DFT results

Q: What does r²SCAN give for the Ga_Al–Si_Al complex in corundum (Al2O3) (charge +1, C1 symmetry)?
A: The average distance between the defect Si atom and 3 neighboring O atoms is 1.763 Å and the total magnetic moment (spin contribution) is 0 μ_B.